DFT results

Formula & System & Functional & Remark & Zr 3d5/2 chemical shift referenced to the substrate's own Zr 3d5/2 line [eV] & Initial-state Zr 3d5/2 chemical shift referenced to the substrate signal [eV] & Screening component of the substrate-referenced zirconium 3d5/2 binding-energy shift [eV] \\
\hline
hydroxyl-covered monoclinic ZrO₂(1̄11) with a bridging OH density of 4.5 × 10¹⁴ cm⁻² & surface Zr atom (bonded to 8 O; 1.9 Å below the adsorbate-free surface's top heavy atom) beside intact adsorbed BCl3, coverage 0.75 per nm² & r2SCAN ΔSCF on r2SCAN+rVV10 geometries & its lab check passed, but had no case like this; a bond of the surface opens; less sure for a transition metal in a compound & 0.21 & 0.16 & 0.05 \\